Calculated properties

r2SCAN+D3(BJ) run on C4N5Te3 (P-1, No. 2) finished: E_f = 0.54 eV per atom
DFT (PBEsol) run on BaSr3O3 (Ima2) finished: E_f = -2.22 eV per atom
DFT (PBEsol) run on In2SnBr4 (C2/m) finished: E_f = -0.77 eV per atom
DFT (r2SCAN) run on B20 cobalt monosilicide (P213, No. 198) finished: E_f = -0.51 eV per atom [lab value: formation enthalpy = -100.4 kJ/mol (298 K)]
hybrid DFT (HSE06) run on V7AlN2 (Fm-3m, No. 225) finished: E_f = -0.62 eV per atom
r2SCAN+rVV10 run on Bi2Ge3S3Te3 (R3m, No. 160) finished: E_f = -0.16 eV per atom
PET-OMat-S (machine-learned potential) run on Co4Ni (Immm) finished: E_f = 0.01 eV per atom
DFT (PBEsol) run on Li8WSe3O16 (P2) finished: E_f = -1.63 eV per atom
r2SCAN-L run on ordered Ta0.5Nb0.5STe (P3m1, No. 156) (remark: doubtful: it includes the strain energy of another functional's geometry) finished: E_f = -0.75 eV per atom
hybrid DFT (HSE06) run on YZnAl (P63/mmc, No. 194) (remark: doubtful: it includes the strain energy of another functional's geometry) finished: E_f = -0.52 eV per atom
DFT (r2SCAN) run on LiLuH4 (I41/a, No. 88) finished: E_f = -0.56 eV per atom
rVV10 run on C21H12OTe2 (P2/c, No. 13) finished: E_f = 0.00 eV per atom